Ga3AlP4 (I-42m), Cl at an interstitial site (Cl_{i}) | r2SCAN, against HSE06's band edges | donor energy level below the bottom of the conduction band 0.84 eV | defect acceptor level above the valence band edge 1.45 eV | energy separation between the deepest defect level and the nearest band edge 0.84 eV
bismuth orthoniobate (Pnna), Pt incorporated on the Bi sublattice (PtBi) | r2SCAN, against HSE06's band edges | donor energy level below the bottom of the conduction band 3.08 eV | defect acceptor level above the valence band edge 2.11 eV | energy separation between the deepest defect level and the nearest band edge 2.11 eV
o-hafnium(IV) oxide (Pca2_1), O self-interstitial (O_{i}) | r2SCAN, against HSE06's band edges | donor energy level below the bottom of the conduction band 5.31 eV | defect acceptor level above the valence band edge 2.20 eV | energy separation between the deepest defect level and the nearest band edge 2.20 eV
CdIn4As4Se (R3m), Mg at an interstitial site (Mg_{i}) | a hydrogen-like model (on r2SCAN+rVV10's band mass) (remark: a hydrogen-like estimate) | donor energy level below the bottom of the conduction band 0.00 eV | energy separation between the deepest defect level and the nearest band edge 0.02 eV
Cs2PbO2 (P-1), C incorporated on the O sublattice (CO) | r2SCAN+rVV10, against HSE06's band edges | donor energy level below the bottom of the conduction band 1.41 eV | defect acceptor level above the valence band edge 2.16 eV | energy separation between the deepest defect level and the nearest band edge 1.30 eV
BaTi5O11 (P21/c), Cr on Ti's site | r2SCAN, against HSE06's band edges | donor energy level below the bottom of the conduction band 2.35 eV | defect acceptor level above the valence band edge 2.33 eV | energy separation between the deepest defect level and the nearest band edge 1.96 eV
dehydroxylated pyrophyllite (Al2Si4O11) (P-1), interstitial Zn | r2SCAN+rVV10, against HSE06's band edges | donor energy level below the bottom of the conduction band 3.00 eV | defect acceptor level above the valence band edge 5.86 eV | energy separation between the deepest defect level and the nearest band edge 3.01 eV
barium hexatitanate (P-1), Sc incorporated on the Ti sublattice (ScTi) | r2SCAN, against HSE06's band edges | donor energy level below the bottom of the conduction band 3.22 eV | defect acceptor level above the valence band edge 1.09 eV | energy separation between the deepest defect level and the nearest band edge 1.09 eV
bismuth scandium oxide (C2/c), Co at an interstitial site (Co_{i}) | r2SCAN, against HSE06's band edges | donor energy level below the bottom of the conduction band 0.77 eV | defect acceptor level above the valence band edge 3.32 eV | energy separation between the deepest defect level and the nearest band edge 1.62 eV
zinc-blende magnesium selenide, Cl incorporated on the Se sublattice (ClSe) | a hydrogen-like model (on r2SCAN+rVV10's band mass) (remark: a hydrogen-like estimate) | donor energy level below the bottom of the conduction band 0.07 eV | energy separation between the deepest defect level and the nearest band edge 0.07 eV
V2O5 (C2/m), Nb on V's site | r2SCAN+rVV10, against HSE06's band edges | donor energy level below the bottom of the conduction band 2.42 eV | energy separation between the deepest defect level and the nearest band edge 0.72 eV
Ag3SbS4 (Pmn21), W on Sb's site | a hydrogen-like model (on r2SCAN's band mass) (remark: a hydrogen-like estimate) | donor energy level below the bottom of the conduction band 0.02 eV | energy separation between the deepest defect level and the nearest band edge 0.02 eV
alumotantite (aluminum orthotantalate), Ni at an interstitial site (Ni_{i}) | r2SCAN, against HSE06's band edges | donor energy level below the bottom of the conduction band 1.00 eV | energy separation between the deepest defect level and the nearest band edge 1.38 eV
ZnAl2GeN4 (I-42m), interstitial Ag | a hydrogen-like model (on r2SCAN's band mass) (remark: a hydrogen-like estimate) | donor energy level below the bottom of the conduction band 0.05 eV
As2Te2Se (R-3m), Cl at an interstitial site (Cl_{i}) | r2SCAN+rVV10, against HSE06's band edges (remark: relaxed again to a volume 8% larger than its try's) | donor energy level below the bottom of the conduction band 0.34 eV | defect acceptor level above the valence band edge 0.48 eV | energy separation between the deepest defect level and the nearest band edge 0.34 eV
8H-carborundum, vanadium incorporated on the Si sublattice | r2SCAN, against HSE06's band edges | donor energy level below the bottom of the conduction band 1.13 eV | defect acceptor level above the valence band edge 2.29 eV | energy separation between the deepest defect level and the nearest band edge 1.13 eV | defect-related photoluminescence (PL) peak energy 1.22 eV | defect capture barrier Eb (classical) 1.25 eV